With vdW-DF2, we obtain for Al2Ti (#65) an average DOS within approximately ±0.2 eV of the Fermi level of 0.470 states/eV per atom.
With r²SCAN+D3(BJ), we obtain for Sn2MgSb2 (#166) (using the MgSn2As2 cell parameters) an average DOS within approximately ±0.2 eV of the Fermi level of 0.250 states/eV per atom.
Calculations on Co2Ag3Ti3 (#166) (using the Ti3Ag3Pt2 cell parameters) with r2SCAN yield an average DOS within approximately ±0.2 eV of the Fermi level of 1.020 states/eV per atom, a spin polarization ratio near the Fermi energy of 0.22 % and a largest local magnetic moment (spin contribution) of 1.893 Bohr magnetons.
With vdW-DF-cx, we obtain for InPd4Cu (#65) an average DOS within approximately ±0.2 eV of the Fermi level of 0.387 states/eV per atom.